{"compound": "RuPd₄IrSi₃", "space_group": "Amm2", "method": "MACE-MPA-0 (machine-learned potential)", "lowest Γ-point phonon frequency excluding acoustic modes (imaginary reported as negative) [cm^-1]": 52.52}
{"compound": "ScMo₅", "space_group": "C2/m", "method": "GGA-PBEsol", "lowest Γ-point phonon frequency excluding acoustic modes (imaginary reported as negative) [cm^-1]": 147.5}